Relaxed structures from a DFT study of Ti on Ga's site at the Ga core of the 90° Shockley partial in GaAs (F-43m)

They can include metastable forms and reference structures, such as a clean host or a free molecule. Learned potentials proposed many of the starting structures, and made any amorphous part.

The defect in the dipole's cell (As288Ga287Ti, charge +2, net moment 1 μB), relaxed in r2SCAN:
576
Lattice="19.6274 -19.6999 0.0151 21.968 19.6999 -0.0305 0 0 16.0337" pbc="T T T"
As 20.424 -16.82 0.011
Ga 22.705 -15.977 0.013
As 15.679 -13.535 0.011
As 22.615 -13.526 0.008
Ga 17.998 -12.709 0.011
Ga 24.892 -12.664 0.004
As 10.981 -10.261 0.022
As 17.969 -10.249 0.006
Ga 20.286 -9.43 0.004
As 20.324 -6.972 0.002
As 27.201 -6.983 -0.003
Ga 29.506 -6.196 0.016
Ga 8.605 -6.146 0.019
Ga 22.641 -6.147 -0.001
As 8.536 -3.684 0.021
As 22.762 -3.688 -0.005
As 29.563 -3.74 0.01
Ga 3.813 -2.867 0.015
Ga 18.197 -2.87 -0.005
As 18.532 -0.425 -0.006
Ga 1.093 0.424 0.022
As 35.445 2.824 0.003
As 21.139 2.874 -0.008
As 14.349 3.002 -0.008
Ga 23.472 3.711 -0.01
Ga 37.756 3.709 -0.012
Ga 16.639 3.754 -0.002
As 30.599 6.101 0.029
As 16.708 6.187 0.002
As 23.581 6.165 -0.005
Ga 32.937 6.949 -0.001
Ga 19.004 6.994 -0.005
Ga 25.911 6.975 0
As 12.132 9.417 -0.015
As 19.024 9.439 0
As 25.948 9.437 -0.003
Ga 14.431 10.209 0.024
Ga 21.323 10.266 -0.008
Ga 28.273 10.253 0.01
As 21.285 12.721 -0.011
As 28.252 12.72 -0.006
Ga 16.691 13.465 -0.011
Ga 23.587 13.543 -0.013
As 23.479 15.999 -0.022
Ga 18.854 16.799 -0.021
As 3.439 -0.416 0.079
Ti 7.997 0.423 0.067
Ga 30.584 3.616 0.083
As 14.406 12.646 0.067
Ga 31.875 -3.016 0.215
Ga 13.876 0.623 0.246
As 32.432 -0.626 0.725
Ga 11.622 0.612 1.317
As 34.726 -0.618 1.74
As 12.265 -3.599 1.875
As 28.786 -0.474 1.945
Ga 24.326 0.43 1.928
As 10.947 2.933 1.893
Ga 8.699 7.024 1.945
As 16.982 -16.817 2.013
Ga 19.282 -15.98 2.018
As 19.167 -13.53 2.013
As 26.041 -13.488 1.991
Ga 14.47 -12.752 2.016
Ga 21.468 -12.705 2.013
As 14.468 -10.27 2.01
As 21.437 -10.253 2.007
As 28.305 -10.249 1.987
Ga 30.615 -9.501 1.999
Ga 9.818 -9.406 2.032
Ga 16.801 -9.438 2.013
Ga 23.737 -9.424 2.007
As 30.606 -7.076 2.006
As 16.844 -6.97 2.016
As 23.768 -6.974 2.003
As 9.834 -6.913 2.021
Ga 19.18 -6.153 2.009
Ga 26.073 -6.169 1.999
Ga 12.186 -6.084 1.95
As 5.039 -3.662 2.023
As 19.308 -3.693 2.012
As 26.165 -3.713 1.995
Ga 35.108 -3.037 2.007
Ga 21.645 -2.856 1.998
Ga 28.47 -2.93 2.01
Ga 14.697 -2.818 1.974
As 15.19 -0.4 2.041
As 21.97 -0.408 1.977
Ga 17.488 0.419 2.014
Ga 39.276 0.432 1.975
As 4.224 2.886 2
As 17.714 2.872 1.999
As 24.633 2.875 1.984
Ga 34.154 3.569 2.008
Ga 20.021 3.705 1.998
Ga 27.007 3.67 1.995
Ga 6.466 3.779 1.983
Ga 13.197 3.825 1.965
As 27.086 6.139 1.999
As 34.1 6.069 1.995
As 13.265 6.24 1.998
As 20.128 6.158 1.999
Ga 29.435 6.938 2.04
Ga 15.573 6.988 2.005
Ga 22.437 6.992 1.999
As 15.581 9.421 2.023
As 22.475 9.449 1.999
As 29.463 9.426 2.014
Ga 17.873 10.243 2.005
Ga 24.791 10.274 2
As 17.835 12.689 2.005
As 24.768 12.737 1.995
Ga 20.121 13.525 1.995
Ga 27.088 13.568 2
As 20.011 15.978 1.983
Ga 22.29 16.817 1.982
As 21.969 19.275 1.993
Ga 32.892 -6.301 2.114
Ga 7.367 -2.811 2.059
Ga 4.626 0.445 2.054
As 31.706 2.771 2.136
As 32.856 -3.871 2.239
As 7.048 -0.328 2.225
Ga 31.031 0.397 2.452
As 11.752 -0.374 3.632
Ga 11.185 -2.766 3.915
As 38.078 -0.431 3.915
Ga 27.643 0.406 3.9
Ga 35.693 0.414 3.879
As 14.28 2.876 3.948
Ga 9.837 3.817 3.922
As 9.841 6.242 3.939
As 20.439 -16.821 4.02
Ga 22.722 -15.983 4.029
As 15.675 -13.546 4.016
As 22.615 -13.536 4.016
Ga 17.995 -12.718 4.015
Ga 24.901 -12.709 4.013
As 10.983 -10.27 4.028
As 17.971 -10.259 4.013
As 24.863 -10.266 4.007
Ga 27.158 -9.471 3.996
Ga 13.307 -9.404 4.007
Ga 20.288 -9.437 4.011
As 20.327 -6.98 4.008
As 27.158 -7.039 4.003
As 13.331 -6.915 3.987
Ga 29.468 -6.331 4.009
Ga 15.685 -6.12 4.016
Ga 22.64 -6.149 4.005
Ga 8.674 -6.017 4.026
As 29.46 -3.917 3.998
As 36.241 -3.768 4.03
As 15.785 -3.651 4.024
As 22.759 -3.694 4
As 8.706 -3.499 4.035
Ga 3.798 -2.876 4.02
Ga 18.166 -2.853 4.013
Ga 25.074 -2.872 3.996
As 3.476 -0.417 4.031
As 25.342 -0.42 3.97
Ga 1.141 0.428 4.001
Ga 14.047 0.41 4.023
Ga 20.87 0.426 4.012
As 28.146 2.829 4.022
As 21.148 2.875 3.999
As 35.415 2.855 3.995
As 7.559 3.002 3.998
Ga 16.579 3.694 3.991
Ga 23.484 3.707 3.992
Ga 37.753 3.698 3.979
As 16.68 6.144 4.006
As 23.593 6.167 3.998
Ga 32.939 6.936 4.009
Ga 12.132 7.028 3.996
Ga 18.983 6.967 4.001
Ga 25.925 6.988 4
As 19.013 9.418 4.004
As 12.128 9.45 4.006
As 25.97 9.458 4
Ga 14.44 10.198 4.035
Ga 21.312 10.254 4.003
Ga 28.301 10.295 4.009
As 21.278 12.71 3.999
As 28.309 12.783 3.999
Ga 16.691 13.482 4.017
Ga 23.579 13.535 3.996
As 23.468 15.991 3.986
Ga 18.855 16.818 3.98
As 18.516 -0.409 4.053
Ga 30.568 3.609 4.132
As 30.594 6.095 4.073
As 14.425 12.625 4.077
Ga 31.669 -3.043 4.242
Ga 8.06 0.624 4.341
As 31.152 -0.639 4.77
Ga 10.327 0.63 5.308
As 28.848 -0.622 5.759
As 34.779 -0.482 5.926
Ga 39.254 0.42 5.927
As 10.932 2.943 5.899
Ga 13.216 3.74 5.942
As 16.96 -16.826 6.016
Ga 19.269 -15.993 6.022
As 19.159 -13.539 6.022
As 26.042 -13.492 6.028
Ga 14.507 -12.709 6.02
Ga 21.463 -12.716 6.021
As 21.43 -10.262 6.017
As 28.308 -10.252 6
As 14.486 -10.242 6.008
Ga 30.61 -9.477 6.028
Ga 9.816 -9.404 6.03
Ga 16.815 -9.428 6.014
Ga 23.729 -9.437 6.01
As 30.605 -7.05 6.036
As 16.855 -6.967 6.008
As 23.755 -6.989 6.01
As 9.83 -6.908 6.028
Ga 19.188 -6.152 6.011
Ga 26.06 -6.199 6.009
Ga 12.176 -6.073 6.005
As 26.127 -3.754 6.008
As 5.009 -3.699 6.017
As 19.316 -3.696 6.006
As 12.233 -3.582 6
Ga 28.426 -3.026 5.984
Ga 21.652 -2.861 6.006
Ga 35.082 -2.945 6.017
Ga 7.316 -2.823 6.021
Ga 14.641 -2.811 6.048
As 21.975 -0.414 6.012
Ga 24.299 0.441 5.994
As 4.231 2.886 6.021
As 17.686 2.868 6.002
As 24.615 2.885 6.005
Ga 20.012 3.695 6
Ga 26.974 3.699 5.999
Ga 34.234 3.686 6.038
Ga 6.486 3.774 6.025
As 34.154 6.148 6.012
As 13.255 6.179 5.985
As 20.12 6.151 6.005
As 27.075 6.16 6.012
Ga 8.705 7.014 5.961
Ga 15.556 6.968 6.01
Ga 22.435 6.98 6.002
Ga 29.419 6.969 6.048
As 15.576 9.406 6.036
As 22.47 9.437 6.004
As 29.456 9.447 6.022
Ga 17.872 10.224 6.009
Ga 24.786 10.258 6.004
As 17.843 12.669 6.008
As 24.756 12.718 5.999
Ga 20.121 13.53 6
Ga 27.072 13.544 5.998
As 20.012 15.988 5.988
Ga 22.295 16.826 5.99
As 21.985 19.286 5.966
Ga 32.901 -6.289 6.09
As 6.783 -0.407 6.148
Ga 4.49 0.432 6.078
Ga 17.345 0.427 6.052
As 32.869 -3.856 6.171
As 14.941 -0.355 6.154
As 31.907 2.822 6.151
Ga 32.552 0.441 6.459
As 10.302 -0.382 7.646
Ga 10.848 -2.802 7.922
As 25.501 -0.418 7.934
Ga 27.896 0.419 7.894
Ga 35.935 0.389 7.881
Ga 9.866 3.796 7.916
As 20.429 -16.822 8.028
Ga 22.713 -15.984 8.03
As 15.68 -13.536 8.027
As 22.619 -13.531 8.025
Ga 17.999 -12.71 8.028
Ga 24.897 -12.667 8.017
As 10.98 -10.258 8.038
As 17.969 -10.251 8.023
As 24.877 -10.228 8.015
Ga 13.313 -9.428 8.014
Ga 20.287 -9.431 8.021
Ga 27.181 -9.43 8.003
As 13.355 -6.952 7.99
As 20.325 -6.973 8.019
As 27.202 -6.985 8.014
Ga 15.704 -6.151 8.015
Ga 29.507 -6.197 8.033
Ga 8.605 -6.12 8.034
Ga 22.642 -6.148 8.016
As 36.233 -3.794 8.004
As 8.523 -3.653 8.036
As 15.83 -3.691 8.009
As 22.764 -3.689 8.013
As 29.564 -3.741 8.027
Ga 3.814 -2.867 8.032
Ga 18.191 -2.873 8.014
Ga 25.084 -2.86 8.007
As 18.518 -0.426 8.011
As 38.234 -0.437 7.966
Ga 1.105 0.421 8.04
Ga 20.848 0.427 7.998
As 35.446 2.823 8.02
As 7.629 2.901 8.008
As 21.135 2.874 8.008
As 28.182 2.857 7.98
As 14.311 3.019 8.001
Ga 16.632 3.743 8.007
Ga 23.471 3.712 8.006
Ga 37.757 3.708 8.005
As 30.599 6.103 8.046
As 9.841 6.221 7.961
As 16.697 6.179 8.016
As 23.58 6.166 8.012
Ga 12.139 6.993 7.989
Ga 18.999 6.988 8.011
Ga 25.912 6.978 8.017
Ga 32.937 6.952 8.016
As 12.135 9.419 8.002
As 19.02 9.435 8.017
As 25.949 9.44 8.014
Ga 14.433 10.21 8.04
Ga 21.32 10.263 8.009
Ga 28.276 10.26 8.027
As 21.283 12.719 8.006
As 28.254 12.729 8.011
Ga 16.692 13.465 8.006
Ga 23.586 13.542 8.004
As 23.479 15.998 7.995
Ga 18.855 16.799 7.996
As 3.451 -0.416 8.098
Ga 7.962 0.444 8.105
Ga 30.585 3.617 8.1
As 14.407 12.647 8.083
Ga 31.875 -3.016 8.231
Ga 13.96 0.629 8.21
As 32.433 -0.627 8.742
Ga 11.545 0.639 9.469
As 34.727 -0.619 9.757
As 12.238 -3.594 9.88
Ga 24.323 0.43 9.945
As 10.953 2.973 9.927
As 16.982 -16.818 10.029
Ga 19.283 -15.982 10.033
As 19.168 -13.531 10.029
As 26.041 -13.492 10.006
Ga 14.47 -12.753 10.031
Ga 21.469 -12.706 10.025
As 14.468 -10.271 10.023
As 21.438 -10.254 10.022
As 28.306 -10.25 10.003
Ga 30.616 -9.502 10.016
Ga 9.815 -9.403 10.047
Ga 16.801 -9.439 10.029
Ga 23.737 -9.423 10.02
As 30.607 -7.077 10.022
As 16.844 -6.97 10.031
As 23.769 -6.974 10.018
As 9.827 -6.907 10.034
Ga 19.18 -6.155 10.024
Ga 26.074 -6.169 10.014
Ga 12.177 -6.082 9.964
As 5.033 -3.668 10.043
As 19.307 -3.693 10.027
As 26.166 -3.714 10.011
Ga 35.109 -3.037 10.024
Ga 21.645 -2.857 10.013
Ga 28.471 -2.931 10.027
Ga 14.667 -2.846 9.991
As 28.789 -0.474 9.962
As 21.964 -0.409 9.995
Ga 17.465 0.429 10.02
Ga 39.276 0.431 9.99
As 4.234 2.88 10.016
As 17.701 2.876 10.015
As 24.631 2.875 10
Ga 34.154 3.569 10.024
Ga 20.017 3.704 10.013
Ga 27.007 3.67 10.011
Ga 6.478 3.774 9.982
Ga 13.21 3.836 10.009
As 27.085 6.139 10.015
As 34.1 6.069 10.01
As 13.267 6.248 10.017
As 20.123 6.157 10.016
Ga 8.697 7.023 9.96
Ga 15.576 6.989 10.025
Ga 22.435 6.99 10.016
As 15.582 9.422 10.04
As 22.472 9.447 10.016
As 29.461 9.427 10.03
Ga 17.873 10.242 10.022
Ga 24.788 10.271 10.016
As 17.835 12.689 10.022
As 24.765 12.734 10.011
Ga 20.121 13.524 10.012
Ga 27.083 13.567 10.017
As 20.011 15.978 10
Ga 22.29 16.817 9.998
As 21.968 19.274 10.006
Ga 32.893 -6.301 10.13
Ga 7.351 -2.795 10.077
As 15.139 -0.414 10.078
Ga 4.649 0.437 10.077
Ga 29.434 6.939 10.056
As 7.042 -0.337 10.219
As 31.707 2.77 10.153
As 32.857 -3.871 10.256
Ga 31.033 0.396 10.469
As 11.771 -0.394 11.723
Ga 11.178 -2.796 11.938
As 38.078 -0.431 11.931
Ga 27.643 0.406 11.916
Ga 35.692 0.414 11.895
As 20.437 -16.821 12.036
Ga 22.72 -15.982 12.033
As 15.675 -13.546 12.031
As 22.613 -13.535 12.03
Ga 17.995 -12.718 12.03
Ga 24.897 -12.701 12.018
As 10.982 -10.272 12.041
As 17.971 -10.26 12.028
As 24.862 -10.261 12.022
Ga 27.158 -9.469 12.011
Ga 13.307 -9.409 12.02
Ga 20.288 -9.438 12.026
As 20.328 -6.981 12.023
As 27.158 -7.038 12.019
As 13.332 -6.921 11.995
Ga 29.468 -6.331 12.026
Ga 22.641 -6.15 12.021
Ga 15.685 -6.123 12.032
Ga 8.673 -6.024 12.048
As 29.461 -3.917 12.015
As 36.24 -3.768 12.047
As 15.782 -3.651 12.037
As 22.76 -3.695 12.015
As 8.701 -3.503 12.047
Ga 3.795 -2.875 12.036
Ga 18.163 -2.854 12.024
Ga 25.075 -2.873 12.011
As 3.464 -0.416 12.039
As 25.342 -0.421 11.985
Ga 1.133 0.427 12.017
Ga 20.852 0.426 12.022
As 28.145 2.828 12.038
As 14.286 2.884 11.984
As 21.143 2.874 12.014
As 35.415 2.855 12.012
As 7.558 3.012 12.013
Ga 16.587 3.697 12.022
Ga 23.481 3.705 12.007
Ga 37.752 3.697 11.994
Ga 9.838 3.827 11.971
As 16.681 6.146 12.027
As 9.842 6.249 11.959
As 23.591 6.166 12.014
Ga 32.939 6.934 12.024
Ga 12.135 7.029 12.02
Ga 18.984 6.968 12.021
Ga 25.924 6.986 12.016
As 19.013 9.418 12.022
As 12.129 9.451 12.024
As 25.969 9.457 12.016
Ga 21.312 10.254 12.02
Ga 28.3 10.293 12.027
As 21.277 12.709 12.016
As 28.307 12.781 12.016
Ga 16.692 13.482 12.034
Ga 23.579 13.534 12.012
As 23.466 15.99 12.005
Ga 18.855 16.818 11.996
As 18.485 -0.406 12.069
Ga 14.057 0.425 12.093
Ga 30.568 3.608 12.148
As 30.594 6.094 12.088
Ga 14.441 10.198 12.053
As 14.425 12.625 12.094
Ga 31.67 -3.043 12.259
Ga 8.059 0.628 12.295
As 31.152 -0.639 12.787
Ga 10.287 0.631 13.351
As 28.848 -0.622 13.775
As 34.78 -0.481 13.943
Ga 39.249 0.421 13.944
As 10.942 2.935 13.931
As 16.958 -16.825 14.033
Ga 19.266 -15.991 14.037
As 19.157 -13.538 14.038
As 26.035 -13.469 14.04
Ga 14.508 -12.71 14.036
Ga 21.461 -12.714 14.035
As 21.428 -10.261 14.033
As 14.486 -10.243 14.023
As 28.307 -10.245 14.017
Ga 30.611 -9.475 14.045
Ga 9.818 -9.413 14.045
Ga 16.816 -9.428 14.03
Ga 23.728 -9.436 14.026
As 16.856 -6.967 14.023
As 23.754 -6.988 14.027
As 9.833 -6.92 14.044
Ga 19.189 -6.152 14.025
Ga 26.059 -6.199 14.025
Ga 12.184 -6.096 14.018
As 26.126 -3.754 14.024
As 5.01 -3.695 14.036
As 19.316 -3.695 14.018
As 12.257 -3.61 14.005
Ga 28.426 -3.026 14
Ga 21.652 -2.861 14.02
Ga 35.082 -2.945 14.034
Ga 7.329 -2.846 14.044
As 21.969 -0.413 14.02
Ga 24.294 0.441 14.005
As 4.221 2.896 14.034
As 17.692 2.867 14.027
As 24.613 2.884 14.02
Ga 13.233 3.735 13.995
Ga 20.014 3.694 14.019
Ga 26.972 3.698 14.015
Ga 6.467 3.805 14.017
As 34.154 6.148 14.027
As 13.255 6.175 14.007
As 20.122 6.151 14.023
As 27.073 6.158 14.028
Ga 8.703 7.023 13.978
Ga 15.557 6.967 14.034
Ga 22.436 6.98 14.019
As 22.471 9.438 14.021
As 29.456 9.443 14.038
Ga 17.872 10.224 14.027
Ga 24.787 10.258 14.02
As 17.843 12.669 14.025
As 24.757 12.72 14.016
Ga 20.121 13.53 14.017
Ga 27.075 13.542 14.015
As 20.011 15.988 14.005
Ga 22.293 16.826 14.006
As 21.978 19.286 13.982
As 30.605 -7.049 14.053
Ga 32.901 -6.288 14.107
Ga 14.656 -2.799 14.067
As 6.756 -0.405 14.15
Ga 4.451 0.444 14.087
Ga 17.328 0.424 14.086
Ga 34.234 3.686 14.054
Ga 29.418 6.966 14.064
As 15.576 9.406 14.054
As 32.869 -3.856 14.188
As 14.934 -0.345 14.216
As 31.907 2.822 14.168
Ga 32.552 0.441 14.476
As 10.229 -0.504 15.628
Ga 10.888 -2.88 15.936
As 25.497 -0.418 15.948
Ga 27.894 0.419 15.91
Ga 35.934 0.389 15.899
Ga 9.866 3.793 15.94
As 24.875 -10.225 16.034
Ga 13.316 -9.432 16.032
Ga 27.179 -9.428 16.022
As 13.361 -6.959 16.009
Ga 15.707 -6.15 16.032
As 36.232 -3.794 16.021
As 15.838 -3.692 16.025
Ga 25.082 -2.86 16.023
As 38.233 -0.437 15.984
Ga 20.853 0.427 16.012
As 7.597 2.901 16.007
As 28.181 2.857 15.997
As 9.834 6.221 15.975
Ga 12.137 6.99 16.009
